## FePdB<sub>2</sub> in Imma, magnetic moments reversed on every other (100) plane
DFT (r2SCAN) results
remark: doubtful: it includes the strain energy of another functional's geometry
relative energy vs. the run started from ferromagnetic order: 16.29 meV per Fe atom

## LaFe<sub>4</sub>Al<sub>8</sub> in I4/mmm, magnetic moments reversed on every other (110) plane
DFT-LDA results
remark: doubtful: it includes the strain energy of another functional's geometry
relative energy vs. the run started from ferromagnetic order: -2.95 meV per Fe atom

## Zr<sub>2</sub>Fe<sub>2</sub>GeSb in I-42d, magnetic moments reversed on every other (001) plane
DFT-LDA results
remark: doubtful: it includes the strain energy of another functional's geometry
relative energy vs. the run started from ferromagnetic order: 43.84 meV per Fe atom

## FeGaIn in Pmmm, magnetic moments reversed on every other (010) plane
DFT (r2SCAN) results
remark: doubtful: it includes the strain energy of another functional's geometry
relative energy vs. the run started from ferromagnetic order: -62.35 meV per Fe atom

## Fe<sub>5</sub>Pb in P-3m1, spin-restricted
WC results
remark: doubtful: it includes the strain energy of another functional's geometry
relative energy vs. the run started from ferromagnetic order: 354.3 meV per Fe atom

## Y2FeC in Immm, spins alternating (001) planes
r²SCAN+SOC results
remark: doubtful: it includes the strain energy of another functional's geometry
relative energy vs. the run started from ferromagnetic order: 59.21 meV per Fe atom

## Fe<sub>2</sub>Pt<sub>5</sub>Zn in I4/mmm, magnetic moments reversed on every other (100) plane
PBEsol+SOC results
remark: doubtful: it includes the strain energy of another functional's geometry
relative energy vs. the run started from ferromagnetic order: 83.84 meV per Fe atom

## FeSnPb in Ima2, magnetic moments reversed on every other (100) plane
BLYP results
remark: doubtful: it includes the strain energy of another functional's geometry
relative energy vs. the run started from ferromagnetic order: 262.9 meV per Fe atom

## Fe<sub>5</sub>Al in C2/m, spin-restricted
DFT-LDA results
remark: doubtful: it includes the strain energy of another functional's geometry
relative energy vs. the run started from ferromagnetic order: 5.09 meV per Fe atom

## FeNbF6 in Fm-3m, no spin
vdW-DF2 results
remark: doubtful: it includes the strain energy of another functional's geometry
relative energy vs. the run started from ferromagnetic order: 1956 meV per Fe atom

## Fe<sub>6</sub>CSi<sub>2</sub> in P-62m, spin-restricted
r²SCAN+rVV10 results
remark: doubtful: it includes the strain energy of another functional's geometry
relative energy vs. the run started from ferromagnetic order: 557.8 meV per Fe atom

## Y<sub>2</sub>FeC<sub>2</sub> in C2/m, magnetic moments reversed on every other (100) plane
TM results
remark: doubtful: it includes the strain energy of another functional's geometry
relative energy vs. the run started from ferromagnetic order: -3.40 meV per Fe atom

## FeSn<sub>2</sub> in Fddd, spin-restricted
DFT-LDA results
remark: doubtful: it includes the strain energy of another functional's geometry
relative energy vs. the run started from ferromagnetic order: 26.48 meV per Fe atom

## RaSrCaFeS6 in F-43m, no spin
optB88-vdW results
remark: doubtful: it includes the strain energy of another functional's geometry
relative energy vs. the run started from ferromagnetic order: 579.9 meV per Fe atom

## Be<sub>5</sub>Fe in F-43m, spin-restricted
DFT-LDA results
remark: doubtful: it includes the strain energy of another functional's geometry
relative energy vs. the run started from ferromagnetic order: 38.18 meV per Fe atom

## Sr<sub>2</sub>Fe<sub>3</sub>O<sub>5</sub> in Cmmm, magnetic moments reversed on every other (100) plane
SOGGA11 results
remark: doubtful: it includes the strain energy of another functional's geometry
relative energy vs. the run started from ferromagnetic order: 30.56 meV per Fe atom

## Hf<sub>2</sub>NbFe<sub>4</sub>Ge<sub>4</sub> in Immm, spin-restricted
DFT-LDA results
remark: doubtful: it includes the strain energy of another functional's geometry
relative energy vs. the run started from ferromagnetic order: -124.0 meV per Fe atom

## Fe<sub>3</sub>Au<sub>8</sub> in C2/m, spin-restricted
DFT (r2SCAN) results
relative energy vs. the run started from ferromagnetic order: 1963 meV per Fe atom

## FeB in Pnma, spin-restricted
DFT (r2SCAN) results
remark: doubtful: it includes the strain energy of another functional's geometry
relative energy vs. the run started from ferromagnetic order: 287.5 meV per Fe atom

## BaSr<sub>2</sub>FeO<sub>5</sub> in Immm, spin-restricted
WC results
remark: doubtful: it includes the strain energy of another functional's geometry
relative energy vs. the run started from ferromagnetic order: 680.5 meV per Fe atom